| Formula | Symmetry | System | Functional | Remark | Log10 of the vacancies per host atom needed to trap half of the S (100 °C) | Log10 of the vacancies per host atom needed to trap half of the S (400 °C) | Log10 of the vacancies per host atom needed to trap half of the S (800 °C) |
|---|---|---|---|---|---|---|---|
| niobium trialuminide | I4/mmm, No. 139 | S trapped at a vacancy of Al, the lowest of the inequivalent Al sites | r2SCAN+rVV10 on rescaled r2SCAN geometries | not checked against measurements | -63.1 | -35.5 | -22.7 |